{"compound": "zinc-blende InP", "system": "Ag atom occupying an In lattice site, charge -2", "method": "HSE06 hybrid DFT", "distance between Ag and its 4 nearest P neighbours [angstrom]": 2.50, "spring constant along the Ag–P axis for each of the 4 nearest P atoms [eV/Å²]": 3.3}